r²SCAN+U gives CrMoO$_4$ (space group Cmmm) a mean Bader basin volume (Cr) of 7.7 Å³, a mean Bader basin volume (Mo) of 9.4 Å³ and a mean Bader basin volume (O) of 11.6 Å³. r2SCAN meta-GGA predicts that Fe$_5$Ir$_6$Ga (space group Cmmm) has a resistivity times mean free path along worst axis of 74.2 ×10⁻¹⁶ Ω m². r2SCAN meta-GGA gives CsK(BH$_4$)$_2$ (space group R-3m) a volume of 14.0 Å³ per atom. r2SCAN meta-GGA gives Y4TiIr5 (space group P4/mmm) a bulk modulus of 153 GPa.